| compound | symmetry | functional | net magnetization [μB per atom] |
|---|---|---|---|
| InFeF6 | P42nm | DFT (r2SCAN) | 0.6 |
| SbVO4 | Cmmm | DFT (r2SCAN) | 0.3 |